First-principles data

orthorhombic Mo3ZrC2N2 in Pmmm, #47, same cell size and shape as ZrNb3C2N2 by DFT-PBEsol => density of states within about 0.2 eV of the Fermi level 0.686 states/eV per atom